Crystal; Space group; System; Functional; Substitutional energy [eV]
Ca2Au3Bi; P6/mmm; Ti substitutional on Ca (next to 12 Au and 2 Ca), 1 in every 12 substituted; PET-OMat-S (machine-learned potential); 1.83